Simulation summary

compound  space group  functional  result
LiSiB  F-43m  HSE06  net moment 0.00 μB per atom
Nb<sub>2</sub>O<sub>3</sub>I<sub>4</sub>  P2<sub>1</sub>/m  r²SCAN+rVV10  net moment 0.00 μB per atom
TlAlO<sub>2</sub>  Fd-3m  AFQMC on cohesion (against r²SCAN)  correction by AFQMC to the cohesive energy 0.03 eV per atom
Na<sub>2</sub>Sr(O<sub>2</sub>)<sub>2</sub>  I-42d  r2SCAN  net moment 0.00 μB per atom